Computed values

crystal	symmetry	functional	bulk modulus B [GPa]
Ba2PdHO2	#71	r²SCAN+rVV10	88
KCu2PS4	Pmn21	DFT-r2SCAN	21
CsCuSiTe2S	#20	DFT-PBEsol	13
Hf15RuO32	P1	DFT-r2SCAN	218